Calculated properties

Q: What does vdW-DF3-opt1 give for monoclinic ZnAl3 (010) (space group C2/m, monoclinic) (thickness t = 5.6 Å)?
A: The electronic density of states near the Fermi level (within about 0.2 eV) is 0.464 states/eV per atom.

Task: estimate the r²SCAN result for tetragonal SrPtGa3 (space group I4mm, tetragonal).
Answer: electronic density of states near the Fermi level (within about 0.2 eV) 0.395 states/eV per atom